Calculated properties

Q: What does r²SCAN give for cubic elpasolite Cs2KYF6?
A: The calculated bandgap is 7.56 eV.